triclinic KSO4 (P-1, triclinic), neutral O interstitial, vs. pure elements, 24 atoms/cell / HSE06 (remark: doubtful: it relaxed to a cell whose proportions differ from the given one's by over 8%) / formation enthalpy 0.9 eV